Computed values

- Li2ScTa (Pmm2): DFT-PBE computed band gap 0.00 eV
- InGaS2, isolated sheet: HSE06@PBE computed band gap 2.94 eV
- TiTa2Nb2Ru5 (P4/mmm), at p = 5 GPa: DFT-r2SCAN computed band gap 0.00 eV
- ScInN2 (P-6m2), under uniaxial strain of +2.4% in the [0001] direction: DFT-PBE computed band gap 0.34 eV